Simulation summary

## the reaction SiOC(CF3)(CHC(CF3)(O))* → hfac* + Si* on Ir(100), hfac: hexafluoroacetylacetonate
rev-vdW-DF2 results
breaking O-Si bond distance at the TS: 1.98 Å
modulus of the imaginary harmonic frequency of the transition structure on a rigid slab: 28 cm-1
Q_ads^TS (Bader, net): 0.02 e
ΔZPE‡ (forward): -0.04 eV

## SiCl₃OH* dissociating to SiCl₃* + OH* on Mo/Si-terminated tetragonal MoSi₂ (110)
rev-vdW-DF2 results
breaking O-Si bond distance at the TS: 2.98 Å
modulus of the imaginary harmonic frequency of the transition structure on a rigid slab: 79 cm-1
Q_ads^TS (Bader, net): -1.33 e
ΔZPE‡ (forward): -0.01 eV